We ran r2SCAN+rVV10 on NbAgCl6 [C2] and found that its cell volume per atom is 26 Å³ per atom.
When Si2O9P2 [C2/m] is calculated with r2SCAN, of the electrons alone, at long wavelengths, the index of refraction is 1.489 and the Δn is 0.064.
When Na2K2Se3S3 [P21] is calculated with r2SCAN, of the electrons alone, at long wavelengths, the Δn is 0.803 and the index of refraction is 2.330.
We ran r2SCAN on Be3Tc [P63/mmc] and found that its theoretical band gap is 0.0 eV.
When Ti2RbN3 [P-3m1] is calculated with PBEsol, the formation enthalpy is -1.2 eV per atom.
We ran r2SCAN on TiPb3O6 [P4bm] and found that its net magnetic moment μ is 0.0 μ_B/atom.
When La2P [R-3m] is calculated with r2SCAN+rVV10, the largest local moment is 0.05 Bohr magnetons, the μ_0M_s is 0.06 T and the abs((N_↑ − N_↓)/(N_↑ + N_↓)) at E_F is 4 %.
We ran r2SCAN+D4 on NH4CuCl2 [I-4] and found that its net magnetic moment μ is 0.0 μ_B/atom.
We ran r2SCAN, of the electrons alone, at long wavelengths on Rb3TeO4F [P-43m] and found that its index of refraction is 1.523 and its Δn is 0.000.
We ran r2SCAN on MgLi2SiTe4 [I-4] and found that its theoretical direct band gap is 2.20 eV.
We ran rev-vdW-DF2 on Hf2AsTe4Br [Pmm2] and found that its net magnetic moment μ is 0.0 μ_B/atom.
We ran r2SCAN on Cu4MgDy [F-43m] (remark: 4f moments left out) and found that its net magnetic moment μ is 0.0 μ_B/atom.
We ran HSE06 on TaLuO4 [P21] and found that its theoretical band gap is 4.9 eV.
We ran r2SCAN+rVV10 on OF2 [Aea2] (no spin) and found that its theoretical band gap is 3.5 eV.
We ran r2SCAN+rVV10 on Cu2CsCl3 [Cmcm] and found that its net magnetic moment μ is 0.0 μ_B/atom.
We ran linear response in PBEsol on Sn2AsI2 [P-3m1] and found that its λ is 0.95.